DFT results

[r2SCAN] amorphous InGaZnO4 of low density (4.75 g/cm³), Ga atom (bonded to 4 O; 2.38 Å from the defect) at interstitial H (charge -1; as a hydroxyl; nearest metals Ga at 2.4 Å, In at 2.5 Å, Zn at 2.7 Å, In at 2.9 Å and In at 3.0 Å) (remark: such values missed their lab check; a learned potential made the glass; metals trap two of the electrons, and in HSE06 such forms are almost never as stable as charge +1; the sign means little, as η is near 1): C_Q (e²qQ/h) of ⁷¹Ga = 19.6 MHz, asymmetry η_Q of the quadrupole coupling tensor = 0.93
[r2SCAN with semicore states] indium gallium oxide (amorphous, 1 In per 1 Ga), Ga atom (bonded to 6 O at 1.88 to 2.16 Å), defect-free, quenched sample 1 (remark: such values missed their lab check; a learned potential made the glass): C_Q (e²qQ/h) of ⁷¹Ga = -22.5 MHz
[HSE06 on r2SCAN geometries] amorphous phase of In-Ga-Zn-O with 2:2:1 cation stoichiometry, Ga atom (bonded to 4 O; 3.51 Å from the defect) at interstitial H (charge -1; as H on metal; nearest metals In at 1.7 Å, In at 3.1 Å, In at 3.2 Å, Ga at 3.4 Å and Ga at 3.5 Å) (remark: such values missed their lab check; a learned potential made the glass; usually not the lowest form at this charge; includes a lasting rearrangement of the glass): C_Q (e²qQ/h) of ⁷¹Ga = -13.1 MHz
[HSE06 on r2SCAN geometries] amorphous phase of In-Ga-Zn-O with 1:2:1 cation stoichiometry, Ga atom (bonded to 4 O; 3.95 Å from the defect) at an O vacancy holding one H (charge -1; as H on metal; the missing O was bonded to 3 Ga; nearest metals In at 1.6 Å, Zn at 1.7 Å, In at 2.6 Å, Ga at 2.7 Å and Zn at 3.9 Å) (remark: such values missed their lab check; a learned potential made the glass; metals trap two of the electrons, and in HSE06 such forms are almost never as stable as charge +1): C_Q (e²qQ/h) of ⁷¹Ga = -8.7 MHz
[HSE06 on r2SCAN geometries] indium gallium oxide (amorphous, 2 In per 1 Ga), Ga atom (neighbours O at 1.89, 1.91, 2.02, 2.03, 2.10 and 2.23 Å; nearest metal Ga at 2.99 Å; 2.65 Å from the defect) at interstitial H (charge +1; as a hydroxyl; nearest metals Ga at 2.5 Å, Ga at 2.6 Å, Ga at 2.6 Å, In at 2.8 Å and In at 2.9 Å) (remark: such values missed their lab check; a learned potential made the glass): C_Q (e²qQ/h) of ⁷¹Ga = -26.1 MHz, asymmetry η_Q of the quadrupole coupling tensor = 0.75
[HSE06 on r2SCAN geometries] amorphous Ga2O3, Ga atom (bonded to 5 O; 3.20 Å from the defect) at an O vacancy holding two H (charge 0; as two H on metals; the missing O was bonded to 3 Ga; nearest metals Ga at 1.7 Å, Ga at 1.9 Å, Ga at 2.1 Å, Ga at 2.9 Å and Ga at 3.2 Å) (remark: such values missed their lab check; a learned potential made the glass; the sign means little, as η is near 1): C_Q (e²qQ/h) of ⁷¹Ga = -8.9 MHz
[LAK on r2SCAN geometries] amorphous phase of In-Ga-Zn-O with 3:1:2 cation stoichiometry, Ga atom (bonded to 5 O; 2.38 Å from the defect) at an O vacancy holding one H (charge -1; as H on metal; the missing O was bonded to 2 In and 1 Ga; nearest metals In at 2.0 Å, In at 2.3 Å, Ga at 2.4 Å, Ga at 3.0 Å and Zn at 3.5 Å) (remark: such values missed their lab check; a learned potential made the glass; metals trap two of the electrons, and in HSE06 such forms are almost never as stable as charge +1): C_Q (e²qQ/h) of ⁷¹Ga = 21.4 MHz
[LAK on r2SCAN geometries] amorphous In-Ga-Zn oxide (In:Ga:Zn = 2:3:1), Ga atom (bonded to 4 O; 3.71 Å from the defect) at an O vacancy holding one H (charge +1; as H on metal; the missing O was bonded to 1 In, 2 Ga and 1 Zn; nearest metals Ga at 2.0 Å, Ga at 2.2 Å, Zn at 2.2 Å, In at 2.6 Å and Ga at 2.9 Å) (remark: such values missed their lab check; a learned potential made the glass; includes a lasting rearrangement of the glass; the sign means little, as η is near 1): C_Q (e²qQ/h) of ⁷¹Ga = 7.5 MHz